DFT results

According to r2SCAN+rVV10, a single Mo adatom on Ag(111) has a distance to the closest Ag atom at the energetically most favorable site of 2.82 Å, a perpendicular height over the clean surface's highest atom, in the most favorable site of 2.22 Å, a Bader partial charge at the energetically preferred site of 0.37 e, an unsigned Hirshfeld spin moment of the adatom in its ground-state adsorption site of 4.67 Bohr magnetons and a relative energy of the hcp site with respect to the fcc site of 0.009 eV.